Simulation summary

DFT-PBEsol gives orthorhombic strontium chloride (space group No. 58) a static refractive index n(0) averaged over directions of 1.628. Experimentally, SrCl2 (Fm-3m) has a refractive index of 1.65 (at 589 nm).